Simulation summary

HISS gives near-interface oxygen vacancy in a-Al2O3/a-InGa3Zn2O8 (4.0 Å into the amorphous InGa3Zn2O8 from interface 1, at a site bonded to 2 Ga + 1 In) (remark: one site in one model; a metastable level in HSE06; the glass itself may hold the carrier; a nearby site is lower; a lower state of another sort isn't counted; not converged with the cell's size; a lower structure may be missing; the same calculation in HSE06 missed its lab check) an ε(+2/+1) − E_VBM, a-InGa3Zn2O8 of 3.48 eV.